DFT results

Formula & Symmetry & System & Functional & Remark & Result \\
\hline
VSiO3 & - & (001) film, about 10 Å thick (on the ordered crystal's own axes), with Se for the outermost O & GGA-PBEsol & - & work function 4.5 eV \\
IrTaHf2 & P4/mmm, tetragonal & Ta_Ir^{0}, 32-atom cell & r²SCAN & - & mean radial displacement of the defect's first coordination shell (positive outward) 0.038 angstrom; largest host-atom relaxation distance 0.087 angstrom \\
InAg8 & I4/mmm, tetragonal & - & HSEsol & - & average DOS within approximately ±0.2 eV of the Fermi level 0.232 states/eV per atom \\
ScAgTe2O8 & Cmmm & (010) surface, 10.7 Å film & r²SCAN & - & E_vac − E_VBM 5.8 eV \\
(001)-oriented SnTi2 surface & I4/mmm, tetragonal & 18.0 Å film & DFT-LDA & - & average DOS within approximately ±0.2 eV of the Fermi level 1.615 states/eV per atom \\
TaTi5 & P-62m, hexagonal & - & EAM (force field) & doubtful: the cell is unstable against strain in DFT & compression modulus 109 GPa \\
(001)-oriented Sn4AuSb surface & C2/c, monoclinic & 5.9 Å film & HISS & doubtful: it includes the strain energy of another functional's geometry & surface energy γ 0.2 J/m² \\
Zn2IrGe & P6_3/mmc, hexagonal & - & r²SCAN & - & cell volume per atom 15 Å³/atom \\
AgCrTi2 & P4/mmm, tetragonal & Fe_Cr, 25% Fe & r²SCAN & - & average DOS within approximately ±0.4 eV of the Fermi level 0.889 states/eV per atom \\
hexagonal mercuric oxide & - & Mn_Hg, 1 in 12 & DFT-LDA & doubtful: it includes the strain energy of another functional's geometry & substitution energy E_sub -2.0 eV \\
Hg2MgSTe2 & Cm, monoclinic & P_Te (next to 3 Hg and 1 Mg), 1 in 12 & MACE-MPA-0 (machine-learned potential) & - & substitution energy E_sub 1.0 eV \\
L10 FeNi & P4/mmm, tetragonal & Re_Ni, 1 in 16 & r2SCAN+rVV10 & doubtful & average DOS within approximately ±0.4 eV of the Fermi level 0.647 states/eV per atom; degree of spin polarisation around E_F -45.91 %; total spin moment m_s of the cell 53.39 Bohr magnetons; max. atomic spin moment m_s 2.926 Bohr magnetons \\
CrVMg6O8 & P4/mmm, tetragonal & Va_Mg^{0} (site 1 of 3), 32-atom cell, from the pure elements & r2SCAN+rVV10 & - & ΔE_f 1.3 eV \\
SrPbSe2 & R-3m & neutral O interstitial, 28-atom cell & mBJ & - & computed largest eigenvalue gap in the neighborhood of the Fermi level 2.169 eV; computed energy of the lowest unoccupied state relative to the highest occupied state 2.169 eV \\
PbTa3S6 & P6_3/mcm, hexagonal & v_Ta^{0} (site 2 of 2), 40-atom cell & SOGGA & - & average DOS within approximately ±0.4 eV of the Fermi level 0.334 states/eV per atom \\
SrSiAs2O8 & C2/m, monoclinic & - & HSEsol & - & computed minimum direct band gap 5.595 eV \\